{"compound": "Pd2SnGe", "space_group": "Pmn21", "method": "PET-MAD-S 1.6 (machine-learned potential)", "E_form [eV/atom]": -0.45}
{"compound": "monoclinic ordered Zr0.5Ti0.5O2", "space_group": "C2/m", "system": "(110) face, 11.0 Å thick film", "method": "LDA", "ionization potential (IP) [eV]": 7.27}